transition-state theory on ωB97M-V//r²SCAN+rVV10 gives the reaction Cl* + Si3H8 → H* + SiH(SiH3)2Cl on Si0.5Ge0.5(100)-(2×1), with one Cl on each dimer atom (1.22 nm² cell, gas at 10 Pa) (remark: r2SCAN+rVV10 missed its lab check on sticking probabilities; one random arrangement of the alloy) a log10 of the net turnover frequency in s⁻¹ at 150 °C, neglecting competing reactions of -13.6, a log10 of the net turnover frequency in s⁻¹ at 250 °C, neglecting competing reactions of -11.3, a log10 of the net turnover frequency in s⁻¹ at 350 °C, neglecting competing reactions of -9.6 and a log10 of the net turnover frequency in s⁻¹ at 450 °C, neglecting competing reactions of -8.4.